Computed values

formula & case & theory & isotropic ¹⁴N hyperfine coupling a [MHz] & axial ¹⁴N hyperfine coupling b (A∥ = a + 2b) [MHz] & quadrupole coupling eQVzz/h of ¹⁴N [MHz] & field-gradient asymmetry η & net spin on the atom (in its Voronoi cell) [electrons] & net p spin on the atom (in its PAW sphere) [electrons] \\
\hline
AlN (aluminium nitride) & point defect Ta_Al, charge +1, spin 1/2, about Cs symmetry, nucleus: N with 3 Al at 1.89 to 1.90 Å and 1 Ta at 2.03 Å, 2.03 Å from the atom with the most spin & HSE & -1.43 & 2.74 & 0.55 & 0.54 & 0.062 & 0.016 \\